Computed values

crystal	system	method	remark	impurity segregation energy with respect to the substitutional position in bulk Cu (negative = attractive) [eV]
Cl at the Σ13 (510)[001] symmetric tilt grain boundary in fcc Cu	substituting on the most open Cu site, one solute atom per 0.98 nm²	DFT-r2SCAN	this method missed its lab check	-1.25
Zn at the Cu(111)/TiN(111) coincidence interface with N-terminated TiN	substituting on the most open Cu site, one solute atom per 0.66 nm², matched at 4:3 surface cells, rotated by 30°, TiN strained by -2.4% and -2.4%	DFT-r2SCAN	not checked against measurements; an idealized interface, with no sites tried inside the TiN	0.00
Pd segregant at the N-terminated Cu(111)/WC-type TaN(0001) coincidence interface	substitutional on Cu (0.8 Å from the interface plane, one solute per 0.66 nm²), 4:3 commensurate cells, misorientation 30°, TaN strains -0.6% and -0.6%	DFT-r2SCAN	not checked against measurements; an idealized interface, with no sites tried inside the TaN	0.49